DFT results

| Formula | Space group | Theory | Result |
|---|---|---|---|
| InPt$_{6}$Pd$_{2}$ | C2/m, monoclinic | DFT (r2SCAN) | Pd–In nearest-neighbor distance 2.76 Å; Pt–Pt nearest-neighbor distance 2.76 Å |
| strontium metasilicate (SrSiO$_{3}$) | P2$_{1}$2$_{1}$2$_{1}$, orthorhombic | DFT (r2SCAN) | Si–O nearest-neighbor distance 1.60 Å; Sr–O nearest-neighbor distance 2.46 Å |
| PdCaSrO$_{3}$ | C2/m, monoclinic | DFT (r2SCAN) | Pd–O nearest-neighbor distance 1.98 Å; Ca–O nearest-neighbor distance 2.33 Å; Sr–O nearest-neighbor distance 2.40 Å |
| VNp$_{2}$Li$_{2}$S$_{6}$ | C2/m, monoclinic | DFT (r2SCAN) | V–S nearest-neighbor distance 2.51 Å; Li–S nearest-neighbor distance 2.61 Å; Np–S nearest-neighbor distance 2.68 Å |
| Rb3Pb2PaO6 | P-3m1 | DFT (r2SCAN) | Pb–O nearest-neighbor distance 2.17 Å; Pa–O nearest-neighbor distance 2.18 Å; Rb–O nearest-neighbor distance 2.99 Å |
| InCuY$_{2}$ | Fm$\bar{3}$m, cubic | DFT (r2SCAN) | Y–Cu nearest-neighbor distance 3.15 Å; Y–In nearest-neighbor distance 3.15 Å |
| Zn$_{3}$Y$_{3}$Ge$_{2}$ | Cmcm, orthorhombic | DFT (r2SCAN) | Zn–Zn nearest-neighbor distance 2.33 Å; Zn–Ge nearest-neighbor distance 2.44 Å; Y–Zn nearest-neighbor distance 2.97 Å; Y–Ge nearest-neighbor distance 3.01 Å |
| C10H10Li2O8S2 | P21/c | r²SCAN+rVV10 | H–O nearest-neighbor distance 0.97 Å; H–C nearest-neighbor distance 1.08 Å; C–C nearest-neighbor distance 1.37 Å; O–S nearest-neighbor distance 1.45 Å; Li–O nearest-neighbor distance 1.88 Å |
| niobium(IV) oxide (NbO$_{2}$) | P2/c, monoclinic | DFT (r2SCAN) | Nb–O nearest-neighbor distance 1.91 Å |
| SnTl$_{2}$RbBr$_{5}$ | Cmcm, orthorhombic | r²SCAN+rVV10 | Sn–Br nearest-neighbor distance 2.78 Å; Tl–Br nearest-neighbor distance 3.05 Å; Rb–Br nearest-neighbor distance 3.34 Å |
| Cd$_{2}$Sr$_{2}$NaSb$_{3}$ | Pnma, orthorhombic | r²SCAN+rVV10 | Cd–Sb nearest-neighbor distance 2.81 Å; Sr–Sb nearest-neighbor distance 3.27 Å; Na–Sb nearest-neighbor distance 3.30 Å |
| MnPmCsBr$_{6}$ | P312, trigonal | r²SCAN+U+rVV10 | Mn–Br nearest-neighbor distance 2.71 Å; Pm–Br nearest-neighbor distance 2.87 Å; Cs–Br nearest-neighbor distance 3.56 Å |
| Cs2WOCl5 | I4mm | r²SCAN+U+rVV10 | W–O nearest-neighbor distance 1.71 Å; W–Cl nearest-neighbor distance 2.41 Å; Cs–Cl nearest-neighbor distance 3.56 Å |
| Ga$_{5}$Ru$_{6}$Mo | Immm, orthorhombic | DFT (r2SCAN) | Ru–Ga nearest-neighbor distance 2.58 Å; Mo–Ru nearest-neighbor distance 2.62 Å |
| In$_{3}$Au$_{2}$Mg$_{8}$ | Cmmm, orthorhombic | DFT (r2SCAN) | Mg–Au nearest-neighbor distance 2.70 Å; Mg–In nearest-neighbor distance 3.02 Å |
| Cs4La3CeS8 | R-3m | r²SCAN+rVV10 | Ce–S nearest-neighbor distance 2.89 Å; La–S nearest-neighbor distance 2.91 Å; Cs–S nearest-neighbor distance 3.52 Å |
| AuFeBr$_{5}$ | C2/c, monoclinic | r²SCAN+U+rVV10 | Fe–Br nearest-neighbor distance 2.29 Å; Au–Br nearest-neighbor distance 2.48 Å |
| Rh$_{5}$Gd$_{8}$C$_{12}$ | C2/m, monoclinic | DFT (r2SCAN) | C–C nearest-neighbor distance 1.29 Å; Rh–C nearest-neighbor distance 1.96 Å; Gd–C nearest-neighbor distance 2.38 Å |
| Ag$_{2}$BaGeSe$_{2}$S$_{2}$ | C2, monoclinic | r²SCAN+rVV10 | Ge–S nearest-neighbor distance 2.22 Å; Ge–Se nearest-neighbor distance 2.35 Å; Ag–S nearest-neighbor distance 2.57 Å; Ba–S nearest-neighbor distance 3.28 Å |
| W$_{4}$Ba$_{11}$O$_{23}$ | P1, triclinic | DFT (r2SCAN) | W–O nearest-neighbor distance 1.82 Å; Ba–O nearest-neighbor distance 2.51 Å |
| ZnRu$_{5}$Sc$_{6}$ | Immm, orthorhombic | DFT (r2SCAN) | Sc–Ru nearest-neighbor distance 2.74 Å; Sc–Zn nearest-neighbor distance 2.83 Å |
| K3Ag2CeCl9 | P-3m1 | r²SCAN+rVV10 | Ag–Cl nearest-neighbor distance 2.60 Å; Ce–Cl nearest-neighbor distance 2.63 Å; K–Cl nearest-neighbor distance 3.15 Å |
| Au$_{3}$Ba$_{7}$ | P6$_{3}$mc, hexagonal | DFT (r2SCAN) | Ba–Au nearest-neighbor distance 3.28 Å |
| ScCdAgBr$_{6}$ | P$\bar{3}$1c, trigonal | r²SCAN+rVV10 | Sc–Br nearest-neighbor distance 2.65 Å; Cd–Br nearest-neighbor distance 2.76 Å; Ag–Br nearest-neighbor distance 2.86 Å |
| Zn$_{4}$Au$_{2}$Sc$_{3}$ | C2/m, monoclinic | DFT (r2SCAN) | Zn–Zn nearest-neighbor distance 2.46 Å; Au–Zn nearest-neighbor distance 2.57 Å; Sc–Zn nearest-neighbor distance 2.95 Å; Sc–Au nearest-neighbor distance 2.96 Å |
| InNa$_{2}$RbF$_{6}$ | R3, rhombohedral | DFT (r2SCAN) | In–F nearest-neighbor distance 2.09 Å; Na–F nearest-neighbor distance 2.21 Å; Rb–F nearest-neighbor distance 2.67 Å |
| C$_{13}$H$_{19}$N$_{3}$O$_{5}$ | P2$_{1}$, monoclinic | r²SCAN+rVV10 | H–O nearest-neighbor distance 0.98 Å; H–N nearest-neighbor distance 1.01 Å; C–H nearest-neighbor distance 1.08 Å; C–O nearest-neighbor distance 1.23 Å; C–N nearest-neighbor distance 1.33 Å; C–C nearest-neighbor distance 1.38 Å |
| Sr8Si11 | Imm2 | DFT (r2SCAN) | Si–Si nearest-neighbor distance 2.35 Å; Sr–Si nearest-neighbor distance 3.21 Å |
| SrMgCu2Ga2 | P-3m1 | DFT (r2SCAN) | Cu–Ga nearest-neighbor distance 2.48 Å; Mg–Cu nearest-neighbor distance 2.76 Å; Sr–Ga nearest-neighbor distance 3.35 Å |
| C15 ZrFe2 | Fd-3m | DFT (r2SCAN) | Fe–Fe nearest-neighbor distance 2.51 Å; Zr–Fe nearest-neighbor distance 2.94 Å |
| Ca2Pt3Al | R-3m | DFT (r2SCAN) | Pt–Al nearest-neighbor distance 2.60 Å; Ca–Pt nearest-neighbor distance 3.01 Å |
| VRaF$_{6}$ | C2/m, monoclinic | r²SCAN+U | V–F nearest-neighbor distance 1.84 Å; Ra–F nearest-neighbor distance 2.84 Å |